Computed values

In4Ta3NbO16 [C2]; PBEsol; formation energy -2.38 eV per atom